r2SCAN+rVV10 run on AgRbC₂ (space group P4/mmm, no. 123), (110) surface, slab thickness = 15.8 Å finished: E_vac − E_CBM = 2.43 eV